formula  system  theory  remark  ¹⁷O isotropic hyperfine coupling constant [MHz]  smallest-magnitude principal value of the ¹⁷O hyperfine tensor [MHz]  ¹⁷O hyperfine coupling Ayy (intermediate-magnitude principal value) [MHz]  principal value of A(¹⁷O) with the largest magnitude [MHz]
low-density a-InGaZnO4 model with ρ = 5.24 g·cm⁻³  O atom (neighbours Ga at 1.89 Å (which has 3 O), Ga at 1.97 Å (4 O), In at 2.12 Å (5 O); 2.36 Å from the defect) at an O vacancy (charge +1; the missing O was bonded to 2 In, 1 Ga and 1 Zn; nearest metals Ga at 1.8 Å, Zn at 2.3 Å, In at 2.4 Å, In at 3.1 Å and Ga at 3.7 Å)  r2SCAN meta-GGA  not checked against measurements; a learned potential made the glass; this form is never the stable one in HSE06  -104  -93.0  -93.0  -125
amorphous indium gallium zinc oxide with an atomic ratio of In:Ga:Zn = 2:1:2  O atom (neighbours Ga at 1.84 Å (which has 3 O), In at 2.12 Å (4 O), In at 2.23 Å (6 O); 3.05 Å from the defect) at an O vacancy (charge +1; the missing O was bonded to 2 In, 1 Ga and 1 Zn; nearest metals Ga at 1.8 Å, Zn at 1.9 Å, In at 2.7 Å, In at 2.7 Å and Zn at 3.3 Å)  r2SCAN meta-GGA  not checked against measurements; a learned potential made the glass; this form is never the stable one in HSE06  -40.1  -28.5  -28.9  -63.1
a-InGaO (In:Ga = 3:1)  O atom (neighbours Ga at 1.84 Å (which has 3 O), Ga at 1.91 Å (4 O), In at 2.27 Å (6 O); 2.16 Å from the defect) at an O vacancy (charge +1; the missing O was bonded to 1 In and 2 Ga; nearest metals Ga at 1.7 Å, Ga at 2.2 Å, In at 2.2 Å, In at 3.2 Å and Ga at 3.2 Å)  LAK on r²SCAN geometries  not checked against measurements; a learned potential made the glass; this form is never the stable one in HSE06  -57.0  -44.1  -44.7  -82.2
amorphous indium gallium zinc oxide with an atomic ratio of In:Ga:Zn = 1:3:6  O atom (neighbours Zn at 1.90 Å (which has 4 O), Zn at 1.92 Å (4 O), Zn at 1.92 Å (3 O), Zn at 2.08 Å (3 O); 2.48 Å from the defect) with the most spin in its sphere at an O vacancy holding two H (charge +1; as two H on metals; the missing O was bonded to 4 Zn; nearest metals Zn at 1.8 Å, Zn at 2.1 Å, Zn at 2.5 Å, Zn at 2.8 Å and Ga at 3.4 Å)  LAK on r²SCAN geometries  a learned potential made the glass; the structure isn't a minimum in HSE06; this form is never the stable one in HSE06  -32.0  2.0  2.0  -101
amorphous In-Ga-Zn oxide (In:Ga:Zn = 1:2:1)  O atom (neighbours Ga at 1.85 Å (which has 4 O), In at 2.03 Å (4 O), In at 2.13 Å (5 O); 5.2 Å from the defect) at an O vacancy holding one H (charge 0; as H on metal; the missing O was bonded to 1 In and 2 Ga; nearest metals Ga at 1.9 Å, In at 2.1 Å, Ga at 2.6 Å, Zn at 2.7 Å and In at 3.3 Å)  HSE06 on r²SCAN geometries  not checked against measurements; a learned potential made the glass; this form is never the stable one in HSE06  -23.0  -15.3  -15.6  -38.0
amorphous In-Ga-Zn oxide (In:Ga:Zn = 1:4:1)  O atom (neighbours Ga at 1.86 Å (which has 4 O), Zn at 2.05 Å (4 O), Zn at 2.10 Å (5 O), Ga at 2.14 Å (5 O); 5.52 Å from the defect) at an O vacancy holding one H (charge 0; as H on metal; the missing O was bonded to 2 Ga; nearest metals Ga at 1.8 Å, Ga at 2.5 Å, Zn at 2.7 Å, Ga at 2.8 Å and Zn at 3.0 Å)  LAK on r²SCAN geometries  not checked against measurements; a learned potential made the glass; this form is never the stable one in HSE06  -62.7  -49.4  -49.5  -89.3
amorphous indium gallium zinc oxide with an atomic ratio of In:Ga:Zn = 2:3:1  O atom (neighbours Ga at 1.84 Å (which has 5 O), Zn at 2.00 Å (5 O), In at 2.20 Å (5 O), In at 2.20 Å (6 O); 2.96 Å from the defect) at an O vacancy (charge +1; the missing O was bonded to 2 In and 2 Ga; nearest metals In at 2.0 Å, In at 2.4 Å, Ga at 2.4 Å, Ga at 2.7 Å and Zn at 3.1 Å)  HSE06 on r²SCAN geometries  not checked against measurements; a learned potential made the glass; it may ionize in a larger cell; this form is never the stable one in HSE06  -57.5  -50.1  -50.1  -72.2
a-GaZnO (Ga:Zn = 1:2)  O atom (neighbours Ga at 1.87 Å (which has 4 O), Ga at 1.95 Å (6 O), Zn at 2.06 Å (4 O), Zn at 2.08 Å (4 O); 3.28 Å from the defect) at an O vacancy (charge +1; the missing O was bonded to 2 Ga and 1 Zn; nearest metals Zn at 1.8 Å, Ga at 1.9 Å, Ga at 2.3 Å, Zn at 2.8 Å and Ga at 3.4 Å)  r2SCAN meta-GGA  not checked against measurements; a learned potential made the glass; it may ionize in a larger cell; this form is never the stable one in HSE06  -38.6  -32.0  -32.2  -51.6
amorphous In-Zn oxide (In:Zn = 1:5)  O atom (neighbours Zn at 1.87 Å (which has 3 O), Zn at 1.93 Å (3 O), Zn at 2.00 Å (4 O); 3.11 Å from the defect) at an O vacancy (charge +1; the missing O was bonded to 4 Zn; nearest metals Zn at 1.9 Å, Zn at 1.9 Å, Zn at 2.0 Å, Zn at 2.1 Å and Zn at 3.5 Å)  r2SCAN meta-GGA  not checked against measurements; a learned potential made the glass; it may ionize in a larger cell; this form is never the stable one in HSE06  -58.0  -47.7  -48.0  -78.3
a-InGaO (In:Ga = 1:5)  O atom (neighbours Ga at 1.89 Å (which has 5 O), Ga at 2.04 Å (6 O), Ga at 2.08 Å (5 O), In at 2.09 Å (5 O); 2.72 Å from the defect) at an O vacancy (charge +1; the missing O was bonded to 2 In and 2 Ga; nearest metals Ga at 2.1 Å, In at 2.2 Å, In at 2.2 Å, Ga at 2.6 Å and Ga at 3.1 Å)  LAK on r²SCAN geometries  not checked against measurements; a learned potential made the glass; this form is never the stable one in HSE06  -57.7  -47.2  -47.4  -78.5
amorphous Ga-Zn oxide (Ga:Zn = 1:5)  O atom (neighbours Ga at 1.86 Å (which has 3 O), Zn at 2.02 Å (4 O), Zn at 2.07 Å (4 O), Zn at 2.10 Å (4 O); 2.69 Å from the defect) at an O vacancy (charge +1; the missing O was bonded to 2 Ga and 1 Zn; nearest metals Ga at 1.8 Å, Ga at 2.0 Å, Zn at 2.6 Å, Zn at 3.0 Å and Zn at 3.4 Å)  r2SCAN meta-GGA  not checked against measurements; a learned potential made the glass; this form is never the stable one in HSE06  -32.1  -22.4  -22.4  -51.3
amorphous indium gallium zinc oxide with an atomic ratio of In:Ga:Zn = 3:1:2  O atom (neighbours Ga at 1.86 Å (which has 4 O), Ga at 1.88 Å (4 O), Ga at 1.89 Å (3 O); 3.09 Å from the defect) at an O vacancy holding one H (charge 0; as H on metal; the missing O was bonded to 3 In and 1 Ga; nearest metals Zn at 1.7 Å, Ga at 1.8 Å, In at 2.5 Å, Zn at 2.9 Å and Zn at 3.5 Å)  HSE06 on r²SCAN geometries  not checked against measurements; a learned potential made the glass; this form is never the stable one in HSE06  -65.5  -56.3  -56.8  -83.5
amorphous Ga2O3  O atom (neighbours Ga at 1.85 Å (which has 4 O), Ga at 1.89 Å (3 O), Ga at 2.02 Å (5 O); 3.1 Å from the defect) at an O vacancy (charge +1; the missing O was bonded to 3 Ga; nearest metals Ga at 1.9 Å, Ga at 2.0 Å, Ga at 2.2 Å, Ga at 3.1 Å and Ga at 3.3 Å)  LAK on r²SCAN geometries  not checked against measurements; a learned potential made the glass; this form is never the stable one in HSE06  -59.2  -49.7  -50.0  -77.8
a-GaZnO (Ga:Zn = 5:1)  O atom (neighbours Ga at 1.81 Å (which has 4 O), Zn at 1.90 Å (4 O), Zn at 1.97 Å (5 O); 2.46 Å from the defect) at an O vacancy holding two H (charge +1; as unbonded H and H on metal; the missing O was bonded to 3 Ga; nearest metals Ga at 1.7 Å, Ga at 2.1 Å, Ga at 2.5 Å, Ga at 3.0 Å and Ga at 3.4 Å)  LAK on r²SCAN geometries  a learned potential made the glass; this form is never the stable one in HSE06  -24.0  -13.0  -13.4  -45.5
amorphous indium gallium zinc oxide with an atomic ratio of In:Ga:Zn = 1:1:2  O atom (neighbours Zn at 1.82 Å (which has 3 O), Zn at 1.91 Å (4 O), In at 2.06 Å (5 O); 3.4 Å from the defect) at an O vacancy (charge +1; the missing O was bonded to 1 In and 3 Zn; nearest metals Zn at 1.9 Å, In at 1.9 Å, Zn at 2.3 Å, Zn at 2.5 Å and Zn at 3.5 Å)  HSE06 on r²SCAN geometries  not checked against measurements; a learned potential made the glass; this form is never the stable one in HSE06  -34.2  -19.3  -19.7  -63.6
amorphous indium gallium zinc oxide with an atomic ratio of In:Ga:Zn = 1:3:2  O atom (neighbours Ga at 1.87 Å (which has 4 O), Zn at 1.99 Å (5 O), In at 2.13 Å (4 O); 5.29 Å from the defect) at an O vacancy (charge +1; the missing O was bonded to 2 Ga and 1 Zn; nearest metals Zn at 2.0 Å, Ga at 2.3 Å, Ga at 2.4 Å, Ga at 3.0 Å and In at 3.4 Å)  HSE06 on r²SCAN geometries  not checked against measurements; a learned potential made the glass; this form is never the stable one in HSE06  -102  -83.0  -83.0  -140
amorphous indium gallium zinc oxide with an atomic ratio of In:Ga:Zn = 4:2:3  O atom (neighbours In at 2.12 Å (which has 6 O), In at 2.14 Å (6 O), In at 2.18 Å (6 O); 2.84 Å from the defect) at an O vacancy (charge +1; the missing O was bonded to 2 In and 1 Ga; nearest metals Ga at 1.7 Å, In at 2.0 Å, In at 2.1 Å, In at 3.1 Å and Ga at 3.2 Å)  HSE06 on r²SCAN geometries  not checked against measurements; a learned potential made the glass; this form is never the stable one in HSE06  -46.8  -37.5  -38.2  -64.9
amorphous indium gallium zinc oxide with an atomic ratio of In:Ga:Zn = 3:2:1  O atom (neighbours Zn at 1.98 Å (which has 4 O), In at 2.11 Å (6 O), In at 2.11 Å (6 O), In at 2.54 Å (7 O); 2.55 Å from the defect) at interstitial H (charge 0; as H on metal; nearest metals Zn at 1.7 Å, Zn at 2.3 Å, Ga at 2.9 Å, Ga at 3.2 Å and Ga at 3.3 Å)  r2SCAN meta-GGA  a learned potential made the glass; the structure isn't a minimum in HSE06; this form is never the stable one in HSE06  -53.0  -34.8  -35.0  -89.3
amorphous In-Zn oxide (In:Zn = 1:2)  O atom (neighbours Zn at 1.90 Å (which has 4 O), Zn at 2.06 Å (4 O), In at 2.23 Å (6 O), Zn at 2.26 Å (4 O); H at 2.28 Å; 2.28 Å from the defect) with the most spin in its sphere at interstitial H (charge 0; as H on metal; nearest metals Zn at 1.7 Å, Zn at 1.8 Å, In at 2.8 Å, Zn at 2.9 Å and Zn at 3.3 Å)  r2SCAN meta-GGA  a learned potential made the glass; the structure isn't a minimum in HSE06; this form is never the stable one in HSE06  -52.0  -10.0  -11.0  -134
a-InGaO (In:Ga = 1:1)  O atom (neighbours Ga at 1.87 Å (which has 5 O), In at 2.09 Å (6 O), In at 2.19 Å (4 O), In at 2.40 Å (6 O); 3.54 Å from the defect) at an O vacancy (charge +1; the missing O was bonded to 2 In and 1 Ga; nearest metals In at 2.0 Å, In at 3.0 Å, Ga at 3.1 Å, Ga at 3.2 Å and Ga at 3.3 Å)  r2SCAN meta-GGA  not checked against measurements; a learned potential made the glass; this form is never the stable one in HSE06  -71.9  -60.2  -60.2  -95.3
amorphous In-Ga-Zn oxide (In:Ga:Zn = 2:1:1)  O atom (neighbours Ga at 1.89 Å (which has 4 O), Zn at 1.90 Å (3 O), Ga at 1.93 Å (4 O); 2.42 Å from the defect) at an O vacancy (charge +1; the missing O was bonded to 1 In, 2 Ga and 1 Zn; nearest metals Ga at 1.8 Å, Ga at 1.9 Å, In at 2.2 Å, Zn at 2.2 Å and In at 3.7 Å)  r2SCAN meta-GGA  not checked against measurements; a learned potential made the glass; this form is never the stable one in HSE06  -59.2  -50.9  -50.9  -75.7
amorphous In-Ga-Zn oxide (In:Ga:Zn = 5:1:6)  O atom (neighbours Zn at 1.89 Å (which has 3 O), Zn at 2.03 Å (4 O), Zn at 2.05 Å (4 O), In at 2.08 Å (5 O); 3.24 Å from the defect) at an O vacancy (charge +1; the missing O was bonded to 1 In, 1 Ga and 2 Zn; nearest metals Zn at 1.8 Å, Zn at 1.8 Å, In at 2.6 Å, Ga at 2.9 Å and Zn at 3.5 Å)  r2SCAN meta-GGA  not checked against measurements; a learned potential made the glass; it may ionize in a larger cell; this form is never the stable one in HSE06  -38.2  -32.6  -32.8  -49.2
amorphous In-Ga-Zn oxide (In:Ga:Zn = 3:1:1)  O atom (neighbours In at 2.03 Å (which has 4 O), In at 2.08 Å (4 O), In at 2.16 Å (6 O); 3.47 Å from the defect) at an O vacancy (charge +1; the missing O was bonded to 3 In and 1 Ga; nearest metals Ga at 1.7 Å, In at 2.2 Å, In at 2.5 Å, In at 2.9 Å and In at 3.4 Å)  HSE06 on r²SCAN geometries  not checked against measurements; a learned potential made the glass; this form is never the stable one in HSE06  -53.4  -41.1  -41.5  -77.6
amorphous In-Ga-Zn oxide (In:Ga:Zn = 1:1:4)  O atom (neighbours Ga at 1.86 Å (which has 4 O), Zn at 1.96 Å (3 O), In at 2.09 Å (5 O); 2.67 Å from the defect) at an O vacancy (charge +1; the missing O was bonded to 1 In and 2 Zn; nearest metals Zn at 1.6 Å, Zn at 1.7 Å, Zn at 2.7 Å, In at 3.0 Å and In at 3.1 Å)  HSE06 on r²SCAN geometries  not checked against measurements; a learned potential made the glass; it may ionize in a larger cell; this form is never the stable one in HSE06  -31.8  -24.0  -24.3  -47.1